Computed values

Crystal, Space group, System, Method, Result
W2Si3As3SeS3, P-6, (0001) surface, r2SCAN+rVV10, surface formation energy 0.14 J m⁻²
tetragonal BiTl9Te6, "I4/m, #87", -, r2SCAN+rVV10, net magnetic moment μ 0.00 μB/atom
orthorhombic PtCoSi, "Pnma, #62", -, r²SCAN, maximum magnetic moment on an individual atom 0.77 μB; μ_0M_s 0.22 T; Fermi-level spin polarization magnitude 44 %; ferromagnetic stabilization energy relative to the lowest competing magnetic order 9 meV per magnetic atom
cubic AgMgAs, "F-43m, #216", -, "r2SCAN, with independent particles", extinction coefficient κ of the film at a wavelength of 365 nm 2.73; thin-film refractive index (n) at λ = 365 nm 3.99
rhombohedral V4TiC5, "R-3m, #166", -, r²SCAN, mean atomic volume 9.1 Å³ per atom
trigonal WZnN2, "P3m1, #156", -, HSE06, enthalpy of formation -0.32 eV atom⁻¹
tetragonal CrO2, "I4/m, #87", -, r2SCAN+rVV10, "transport spin polarization (negative if minority spins dominate) 100 %; RMS Fermi velocity v_F,rms 1.46 10⁵ m/s; lowest intraband plasma frequency over all polarization directions 1.08 eV; ρλ product 48.6 10⁻¹⁶ Ω m²; (ρλ)_min (best transport axis) 32.3 10⁻¹⁶ Ω m²; resistivity times electron mean free path along the axis where the product is largest 64.9 10⁻¹⁶ Ω m²"
Ir2Pt6BeSi3, Cmmm, -, r²SCAN, mean atomic volume 14.7 Å³ per atom
orthorhombic TaSc2Li5Sb16O32, "C222, #21", -, r2SCAN+rVV10, mean atomic volume 15.1 Å³ per atom
NaPb2LaSnSe5, Cm, -, SCAN, mean atomic volume 28.6 Å³ per atom
rhombohedral Pt2ZnTe2, "R-3m, #166", -, r2SCAN+D4, incompressibility 71 GPa
cubic CdSrO2, "Fd-3m, #227", -, r²SCAN, calculated density 6.48 g cm⁻³; energy relative to competing phases 29 meV atom⁻¹; atomisation energy per atom 4.22 eV atom⁻¹